Computed values

a zero-bias (short-circuit) FE-ZrO₂(001) (Pca2_1) capacitor with two LaO-terminated LaNiO₃(001) contacts (8 cation planes thick, cubic perovskite LaNiO3 strained to fit the film, abrupt single-domain model, polarization counted from cubic fluorite, at the interface that the polarization points away from) was studied in r2SCAN+rVV10 (remark: not checked against measurements; the electrode is strained by up to 5.7%; an electrode reconstructed), where its areal density of contacts from the film's Zr to the electrode's La equals 30.0 per nm², its shortest length of contacts from the film's Zr to the electrode's La equals 3.64 Å and its mean length of contacts from the film's Zr to the electrode's La equals 3.89 Å.